Computed values

crystal  space group  case  theory  cell length a [Å]  length of lattice vector b [Å]  lattice constant c [Å]  calculated density [g/cm^3]  mean NN distance [Å]  shortest Si–neighbor distance in the first coordination shell [Å]
Sn3Ge2Si  No. 8  -2.4% axial strain in the [100] direction  DFT (r2SCAN)  13.89  4.302  6.110  5.289  2.523  2.380